First-principles data

Task: estimate the AM05 result for the Li2PdO2(010) surface (Immm, orthorhombic) (7.6 Å thin film) (remark: doubtful: it includes the strain energy of another functional's geometry).
Answer: surface energy 0.75 J/m2

Task: estimate the DFT (PBEsol) result for the orthorhombic platinum monosilicide(010) surface (Pnma, orthorhombic) (5.4 Å thin film).
Answer: surface energy 1.70 J/m2

Task: estimate the DFT (PBEsol) result for the LiVOS(11-20) surface (R3m, rhombohedral) (4.4 Å thin film) (remark: doubtful: the cells may differ in a second way, such as a distortion that only some of them made, so their differences needn't come from the stated change).
Answer: surface energy 0.55 J/m2

Q: What does DFT (PBEsol) give for the MoRe(10-10) surface (R-3m, rhombohedral) (6.4 Å thin film) (remark: doubtful: it includes the strain energy of another functional's geometry)?
A: The surface energy is 3.47 J/m2.

Task: estimate the optB88-vdW result for the Pt3Hg(111) surface (Pm-3m, cubic) (4.6 Å thin film).
Answer: surface energy 1.61 J/m2

Q: What does r2SCAN meta-GGA give for the (100) surface of Ru2Cu3Al5 (C2/m) (12.1 Å film)?
A: The surface energy is 2.25 J/m2.

Q: What does WC give for the ordered Sn0.5Si0.5O2(010) surface (P21212, orthorhombic) (9.8 Å thin film) (remark: doubtful: it includes the strain energy of another functional's geometry)?
A: The surface energy is 1.32 J/m2.

Q: What does DFT (PBE) give for the AlBAsSb(11-20) surface (R3m, rhombohedral) (5.8 Å thin film)?
A: The surface energy is 0.79 J/m2.

Task: estimate the MACE-MPA-0 (machine-learned potential) result for the MnCoB4(110) surface (Pmm2, orthorhombic) (9.4 Å thin film).
Answer: surface energy 1.75 J/m2

Q: What does DFT (PBE) give for the (110) surface of B2 RhAl (Pm-3m) (4.2 Å film)?
A: The surface energy is 1.95 J/m2.

Task: estimate the MACE-MPA-0 (machine-learned potential) result for the ordered Mg0.5Zn0.5S0.5Se0.5(11-20) surface (P3m1, trigonal) (8.1 Å thin film).
Answer: surface energy 0.31 J/m2

Experimentally, CaF2 (phase not stated) has a surface energy of 0.45 J/m² (78 K).
Q: What does r2SCAN meta-GGA give for the cotunnite-type calcium difluoride(010) surface (7.1 Å thin film)?
A: The surface energy is 0.69 J/m2.

Task: estimate the PET-MAD-S 1.6 (machine-learned potential) result for the ordered Ga0.4Al0.6P0.6As0.4(11-20) surface (R3m, rhombohedral) (7.9 Å thin film).
Answer: surface energy 0.86 J/m2

Task: estimate the DFT (PBE) result for the ordered Ge0.5Sn0.5O2(010) surface (Cmmm, orthorhombic) (6.6 Å thin film) (remark: doubtful: it includes the strain energy of another functional's geometry).
Answer: surface energy 0.79 J/m2

Q: What does DFT (PBEsol) give for the Pd2Au3(100) surface (C2/m, monoclinic) (12.1 Å thin film)?
A: The surface energy is 1.56 J/m2.

Q: What does DFT (PBEsol) give for the Cu2HfP2(0001) surface (P-3m1, trigonal) (12.1 Å thin film)?
A: The surface energy is 0.77 J/m2.

Task: estimate the r2SCAN meta-GGA result for the (100) surface of Cd2HgSSe2 (Imm2) (6.4 Å film) (remark: doubtful: it includes the strain energy of another functional's geometry).
Answer: surface energy 0.35 J/m2

Q: What does DFT (PBE) give for the MnFeNi2(110) surface (P4/mmm, tetragonal) (3.7 Å thin film)?
A: The surface energy is 1.99 J/m2.

Q: What does SevenNet-l3i5 (machine-learned potential) give for the (010) surface of PdNi3 (P21/m) (5.4 Å film)?
A: The surface energy is 1.87 J/m2.

Task: estimate the DFT-LDA result for the PtSeTe(11-20) surface (P3m1, trigonal) (5.9 Å thin film) (remark: doubtful: it includes the strain energy of another functional's geometry).
Answer: surface energy 0.97 J/m2

Task: estimate the MACE-MPA-0+D3(BJ) (machine-learned potential) result for the WZ aluminium arsenide(11-20) surface (8.0 Å thin film).
Answer: surface energy 0.82 J/m2

Q: What does DFT (PBE) give for the (11-20) surface of Ga3Al2P5 (R3m) (7.8 Å film)?
A: The surface energy is 0.80 J/m2.

Task: estimate the MACE-MPA-0 (machine-learned potential) result for the HgCd2S2Se(11-20) surface (P3m1, trigonal) (8.5 Å thin film).
Answer: surface energy 0.22 J/m2

Q: What does r2SCAN+SOC give for the α-molybdenum diboride(11-20) surface (P6/mmm, hexagonal) (7.5 Å thin film) (remark: doubtful: it includes the strain energy of another functional's geometry)?
A: The surface energy is 2.32 J/m2.